First-principles data

YSi2TaO8 (space group I-4m2), neutral Si vacancy (site 1 of 2), 36-atom cell, from the pure elements by PBE (remark: doubtful) -> formation energy E_f 10.48 eV